First-principles data

Within r2SCAN, a Pd substitutional on Pt in BaPtSnGe2 (I4mm) (on 1 of 5 sublattice sites) is found to have a substitution energy E_sub of 0.4 eV.
Tl substituting for Ga in La2Au4GaGe3 (P-4m2) (1 in 4) was studied in PBEsol, where its substitution energy E_sub equals 1.1 eV.
Within PET-MAD-S 1.6 (machine-learned potential), a Ta substitutional on vanadium (10-fold site) in VNi (Pnma) (on 1 of 16 sublattice sites) is found to have a substitution energy E_sub of -0.1 eV.
Within PBEsol, a Sn substitutional on Sb (5-fold site) in La2Pd4AgSb3 (C222) (on 1 of 9 sublattice sites) is found to have a substitution energy E_sub of 0.3 eV.
Within optPBE-vdW, P substituting for Te in Cu2CdGeSe3Te (Cm) (1 in 4) (remark: doubtful: it includes the strain energy of another functional's geometry) is found to have a substitution energy E_sub of 0.4 eV.
Within r2SCAN+rVV10, Re substituting for Bi in rhombohedral Bi2Se3 (R-3m) (1 in 14) is found to have a substitution energy E_sub of 2.3 eV.
Within MACE-MPA-0 (machine-learned potential), Pt substituting for Cu (next to 6 Au and 6 Cu) in Au4Cu5 (I4/mmm) (1 in 15) is found to have a substitution energy E_sub of -0.1 eV.
Within BEEF-vdW, a Cd substitutional on Sn in La3NiSn (P63/mmc) (on 1 of 6 sublattice sites) is found to have a substitution energy E_sub of 0.8 eV.
Cu substituting for Ni in L12 PtNi3 (Pm-3m) (1 in 24) was studied in r2SCAN, where its substitution energy E_sub equals 0.1 eV.
Within r2SCAN+SOC, a Pd substitutional on Au in Ca2AuAg (Fm-3m) (on 1 of 8 sublattice sites) is found to have a substitution energy E_sub of 0.4 eV.
Within WC, a Co substitutional on Pt (site 1 of 3) in Zr3Pt4 (R-3) (on 1 of 16 sublattice sites) (remark: doubtful: it includes the strain energy of another functional's geometry) is found to have a substitution energy E_sub of 1.2 eV.
Within r2SCAN, a Pb substitutional on In in HfAu2In (Fm-3m) (on 1 of 8 sublattice sites) is found to have a substitution energy E_sub of 1.3 eV.